| formula | case | method | remark | E_TS − E(separated reactants) [eV] | activation barrier from the adsorbed state [eV] |
|---|---|---|---|---|---|
| amorphous SiO2 surface with an OH density of 4.1 nm⁻² | reaction [C2H3O2]* + HfCp(NMe2)3 → NMe2* + [C2H3O2]Hf(C5H5)(NMe2)2 (HfCp(NMe2)3 = (cyclopentadienyl)tris(dimethylamido)hafnium) at a full inhibitor layer of acetic acid (bound by AcOH + OH* → C2H3O2* + H2O; 3.4 per nm²), less one molecule per cell,, 1.45 nm² cell | optB88-vdW//r2SCAN+rVV10 | not checked against measurements; an unconfirmed saddle; one patch of a glass that a learned potential made; the slab has a lower form | -0.07 | 1.14 |